Calculated properties

formula	symmetry	system	theory	remark	formation energy E_f [eV]
NbRu3Ni2Al4	Amm2	Vac(Nb)^{0} defect, supercell size: 40 atoms, reference: pure elements	OFR2	doubtful: it includes the strain energy of another functional's geometry	1.7
Hf2WIrO8	Cmmm	Vac(O)^{0} defect (next to 2 Hf and 1 Ir), supercell size: 24 atoms, reference: pure elements	GAM	doubtful	4.1
Na2YScSe4	P2/m	Vac(Y)^{0} defect, supercell size: 32 atoms, reference: pure elements	AM05	doubtful: it includes the strain energy of another functional's geometry	8.1
InGa3As2Sb2	Pmm2	In(i)^{0} defect, supercell size: 32 atoms, reference: pure elements	r²SCAN	-	2.7